Calculated properties

Compound  Symmetry  Method  Frequency of the strongest IR mode [cm-1]  Band strength A of the most intense IR absorption [km/mol]  sum of IR intensities [km/mol]  Maximum polar LO phonon wavenumber [cm-1]
RbAu(SO<sub>4</sub>)<sub>2</sub>  P-1  r2SCAN  856  2448  6295  1326
Sn4(C2O4)(PO4)2  P21/c  r2SCAN  1034  2526  17020  1660